{"compound": "the second intermediate in the aqueous cleavage of the Ti-O bond of Ti(OH)F2-OTi(OH)3 (a cluster model of TiO2) by F⁻", "system": "3 further explicit waters, etchant at 1 mol/L, a path on which the metal first binds the new group; at this point: with the bond whole and a new group other than water on the metal", "method": "ωB97M-V/SMD//B3LYP-D4", "Ti-O Wiberg bond order (bond to the leaving group)": 0.44, "intrinsic atomic orbital charge on the central Ti [e]": 1.51, "intrinsic atomic orbital charge on the leaving O [e]": -0.82}